Computed values

crystal; case; method; remark; result
amorphous InGaZnO_x (In/Ga/Zn molar ratio 1/4/1); "O atom (of a hydroxyl; neighbours Ga at 1.87 Å (which has 5 O), Ga at 1.98 Å (5 O); H at 0.964 Å; 0.96 Å from the defect) at interstitial H (charge +1; as a hydroxyl; nearest metals Ga at 2.5 Å, Ga at 2.5 Å, Ga at 2.8 Å, Ga at 2.8 Å and In at 3.0 Å)"; HSE06 on r²SCAN geometries; "such values missed their lab check; a learned potential made the glass"; "¹⁷O NMR quadrupolar coupling parameter C_Q -6.99 MHz; ηQ 0.49"
amorphous In-Ga-Zn oxide (In:Ga:Zn = 5:1:3); "O atom (bonded to 2 In and 2 Zn; to 2 In and 1 Zn without the defect; 3.11 Å from the defect) at an O vacancy holding one H (charge +1; as H on metal; the missing O was bonded to 2 In and 2 Zn; nearest metals In at 1.9 Å, Zn at 2.0 Å, Zn at 2.4 Å, In at 2.6 Å and Ga at 3.5 Å)"; LAK on r²SCAN geometries; "such values missed their lab check; a learned potential made the glass; the sign means little, as η is near 1"; ¹⁷O NMR quadrupolar coupling parameter C_Q -2.48 MHz
amorphous In-Ga oxide (In:Ga = 1:2); "O atom (bonded to 3 Ga; 2.96 Å from the defect) at an O vacancy holding one H (charge +1; as H on metal; the missing O was bonded to 1 In and 2 Ga; nearest metals Ga at 1.7 Å, In at 2.2 Å, Ga at 2.4 Å, In at 3.2 Å and Ga at 3.6 Å)"; LAK on r²SCAN geometries; "such values missed their lab check; a learned potential made the glass"; ¹⁷O NMR quadrupolar coupling parameter C_Q 5.09 MHz
amorphous ternary oxide containing gallium and zinc in a mole ratio of 1 to 5; "O atom (bonded to 2 Ga and 2 Zn; 2.94 Å from the defect) at interstitial H (charge +1; as a hydroxyl; nearest metals Zn at 2.5 Å, Zn at 2.5 Å, Ga at 2.7 Å, Zn at 2.9 Å and Zn at 3.3 Å)"; DFT-r2SCAN; "such values missed their lab check; a learned potential made the glass; the sign means little, as η is near 1"; "¹⁷O NMR quadrupolar coupling parameter C_Q 2.71 MHz; ηQ 0.93"
amorphous ternary oxide containing indium and gallium in a mole ratio of 3 to 1; "O atom (bonded to 3 In; 3.63 Å from the defect) at an O vacancy holding one H (charge +1; as H on metal; the missing O was bonded to 3 In and 1 Ga; nearest metals In at 2.1 Å, Ga at 2.2 Å, In at 2.2 Å, In at 2.5 Å and In at 3.4 Å)"; LAK on r²SCAN geometries; "such values missed their lab check; a learned potential made the glass"; ¹⁷O NMR quadrupolar coupling parameter C_Q 4.07 MHz
amorphous ternary oxide containing indium and zinc in a mole ratio of 1 to 2; O atom (bonded to 4 In at 2.06 to 2.25 Å), quenched structure 6, no defects; DFT-r2SCAN; "such values missed their lab check; a learned potential made the glass"; "¹⁷O NMR quadrupolar coupling parameter C_Q -2.82 MHz; ηQ 0.79"
amorphous ternary oxide containing indium and gallium in a mole ratio of 2 to 1; O atom (bonded to 3 In at 2.11 to 2.18 Å), quenched structure 7, no defects; HSE06 on r²SCAN geometries; "such values missed their lab check; a learned potential made the glass"; ¹⁷O NMR quadrupolar coupling parameter C_Q 6.30 MHz
amorphous ternary oxide containing indium and zinc in a mole ratio of 1 to 1; "O atom (bonded to 2 In and 2 Zn; 2.92 Å from the defect) at interstitial H (charge -1; as a hydroxyl; nearest metals Zn at 2.4 Å, Zn at 2.5 Å, Zn at 2.6 Å, Zn at 2.8 Å and In at 3.3 Å)"; DFT-r2SCAN; "such values missed their lab check; a learned potential made the glass; it may ionize in a larger cell; metals trap two of the electrons, and in HSE06 such forms are almost never as stable as charge +1"; "¹⁷O NMR quadrupolar coupling parameter C_Q 2.68 MHz; ηQ 0.77"
amorphous InGaZnO_x (In/Ga/Zn molar ratio 3/1/1); "O atom (bonded to 2 In and 1 Ga; 3.59 Å from the defect) at interstitial H (charge -1; as H on metal; nearest metals In at 1.9 Å, In at 2.2 Å, Ga at 2.8 Å, Zn at 2.9 Å and In at 2.9 Å)"; HSE06 on r²SCAN geometries; "such values missed their lab check; a learned potential made the glass; usually not the lowest form at this charge"; ¹⁷O NMR quadrupolar coupling parameter C_Q 5.37 MHz
amorphous InGaZnO_x (In/Ga/Zn molar ratio 2/3/1); O atom (bonded to 2 In and 1 Ga at 1.86 to 2.14 Å) (the 3rd highest in coupling of 3 such), quenched structure 3, no defects; HSE06 on r²SCAN geometries; "such values missed their lab check; a learned potential made the glass"; ¹⁷O NMR quadrupolar coupling parameter C_Q 3.77 MHz
amorphous InGaZnO4 of low density (4.75 g/cm³); "O atom (bonded to 1 Ga and 3 Zn; to 1 Ga and 2 Zn without the defect; 3.58 Å from the defect) at interstitial H (charge -1; as a hydroxyl; nearest metals Zn at 2.6 Å, Zn at 2.7 Å, In at 3.0 Å, Ga at 3.5 Å and In at 3.8 Å)"; DFT-r2SCAN; "such values missed their lab check; a learned potential made the glass; the structure isn't a minimum in HSE06; metals trap two of the electrons, and in HSE06 such forms are almost never as stable as charge +1; includes a lasting rearrangement of the glass"; "¹⁷O NMR quadrupolar coupling parameter C_Q -3.41 MHz; ηQ 0.59"
amorphous InGaZnO_x (In/Ga/Zn molar ratio 2/1/1); "O atom (bonded to 2 In and 1 Ga; to 2 In and 2 Ga without the defect; 3.82 Å from the defect) at an O vacancy (charge +2; the missing O was bonded to 1 In, 2 Ga and 1 Zn; nearest metals Ga at 2.1 Å, Ga at 2.3 Å, In at 2.7 Å, Ga at 3.0 Å and Zn at 3.0 Å)"; HSE06 on r²SCAN geometries; "such values missed their lab check; a learned potential made the glass; includes a lasting rearrangement of the glass"; ¹⁷O NMR quadrupolar coupling parameter C_Q 3.04 MHz
amorphous InGaZnO_x (In/Ga/Zn molar ratio 2/1/3); O atom (bonded to 1 In and 3 Zn at 1.90 to 2.19 Å), quenched structure 5, no defects; DFT-r2SCAN; "such values missed their lab check; a learned potential made the glass"; "¹⁷O NMR quadrupolar coupling parameter C_Q 3.75 MHz; ηQ 0.23"
amorphous InGaZnO_x (In/Ga/Zn molar ratio 2/1/2); "O atom (bonded to 3 In and 1 Ga; 3.11 Å from the defect) at an O vacancy (charge +2; the missing O was bonded to 2 In and 1 Ga; nearest metals Ga at 2.0 Å, In at 2.2 Å, In at 2.5 Å, Ga at 3.3 Å and Zn at 3.6 Å)"; DFT-r2SCAN; "such values missed their lab check; a learned potential made the glass; includes a lasting rearrangement of the glass"; "¹⁷O NMR quadrupolar coupling parameter C_Q 2.17 MHz; ηQ 0.29"
amorphous Ga2O3; "O atom (bonded to 3 Ga; 2.29 Å from the defect) at an O vacancy holding one H (charge +1; as H on metal; the missing O was bonded to 3 Ga; nearest metals Ga at 1.6 Å, Ga at 2.8 Å, Ga at 3.0 Å, Ga at 3.1 Å and Ga at 3.3 Å)"; DFT-r2SCAN; "such values missed their lab check; a learned potential made the glass"; "¹⁷O NMR quadrupolar coupling parameter C_Q 6.33 MHz; ηQ 0.53"
amorphous InGaZnO_x (In/Ga/Zn molar ratio 1/2/1); O atom (bonded to 1 In, 1 Ga and 1 Zn at 1.84 to 2.13 Å), quenched structure 5, no defects; HSE06 on r²SCAN geometries; "such values missed their lab check; a learned potential made the glass"; ¹⁷O NMR quadrupolar coupling parameter C_Q 4.88 MHz
amorphous InGaZnO_x (In/Ga/Zn molar ratio 1/1/2); O atom (bonded to 1 In and 3 Zn at 1.90 to 2.58 Å), quenched structure 7, no defects; DFT-r2SCAN; "such values missed their lab check; a learned potential made the glass"; "¹⁷O NMR quadrupolar coupling parameter C_Q 1.77 MHz; ηQ 0.17"
amorphous ternary oxide containing gallium and zinc in a mole ratio of 5 to 1; "O atom (bonded to 3 Ga; 3.35 Å from the defect) at interstitial H (charge +1; as a hydroxyl; nearest metals Ga at 2.4 Å, Zn at 2.5 Å, Ga at 3.0 Å, Ga at 3.1 Å and Ga at 3.2 Å)"; LAK on r²SCAN geometries; "such values missed their lab check; a learned potential made the glass"; ¹⁷O NMR quadrupolar coupling parameter C_Q 3.99 MHz
amorphous InGaZnO_x (In/Ga/Zn molar ratio 4/1/1); O atom (bonded to 2 In and 1 Ga at 1.80 to 2.31 Å), quenched structure 6, no defects; DFT-r2SCAN; "such values missed their lab check; a learned potential made the glass"; "¹⁷O NMR quadrupolar coupling parameter C_Q 2.08 MHz; ηQ 0.58"
amorphous InGaZnO_x (In/Ga/Zn molar ratio 1/1/4); "O atom (bonded to 2 Ga and 1 Zn; 2.77 Å from the defect) at an O vacancy with one H 3.8 Å away (charge -1; as H on metal; the missing O was bonded to 1 In, 1 Ga and 2 Zn; the metals nearest to the vacant site are Zn at 1.6 Å, In at 1.6 Å, Zn at 2.1 Å, Zn at 2.4 Å and Ga at 2.9 Å)"; DFT-r2SCAN; "such values missed their lab check; a learned potential made the glass; it may ionize in a larger cell; metals trap two of the electrons, and in HSE06 such forms are almost never as stable as charge +1"; "¹⁷O NMR quadrupolar coupling parameter C_Q 4.95 MHz; ηQ 0.34"
amorphous ternary oxide containing indium and zinc in a mole ratio of 2 to 1; "O atom (bonded to 2 In and 2 Zn; 3.52 Å from the defect) at interstitial H (charge +1; as a hydroxyl; nearest metals Zn at 2.4 Å, In at 2.6 Å, Zn at 2.8 Å, In at 2.9 Å and In at 2.9 Å)"; LAK on r²SCAN geometries; "such values missed their lab check; a learned potential made the glass"; ¹⁷O NMR quadrupolar coupling parameter C_Q 1.43 MHz
amorphous ternary oxide containing indium and gallium in a mole ratio of 1 to 5; "O atom (bonded to 1 In and 3 Ga; to 1 In and 2 Ga without the defect; 3.66 Å from the defect) at an O vacancy holding one H (charge +1; as H on metal; the missing O was bonded to 4 Ga; nearest metals Ga at 1.9 Å, Ga at 2.2 Å, Ga at 2.3 Å, Ga at 2.5 Å and Ga at 3.3 Å)"; DFT-r2SCAN; "such values missed their lab check; a learned potential made the glass; the sign means little, as η is near 1"; "¹⁷O NMR quadrupolar coupling parameter C_Q -1.58 MHz; ηQ 0.99"
amorphous Ga-Zn oxide (Ga:Zn = 1:1); O atom (bonded to 2 Ga and 1 Zn at 1.84 to 1.96 Å), defect-free, quenched sample 6; DFT-r2SCAN; "such values missed their lab check; a learned potential made the glass"; "¹⁷O NMR quadrupolar coupling parameter C_Q 4.60 MHz; ηQ 0.23"
amorphous ternary oxide containing indium and zinc in a mole ratio of 1 to 3; "O atom (bonded to 3 In and 1 Zn; to 2 In and 2 Zn without the defect; 3.13 Å from the defect) at an O vacancy holding one H (charge +1; as H on metal; the missing O was bonded to 3 In and 1 Zn; nearest metals In at 2.0 Å, In at 2.3 Å, Zn at 2.6 Å, In at 2.7 Å and In at 3.6 Å)"; LAK on r²SCAN geometries; "such values missed their lab check; a learned potential made the glass; the sign means little, as η is near 1"; ¹⁷O NMR quadrupolar coupling parameter C_Q -2.74 MHz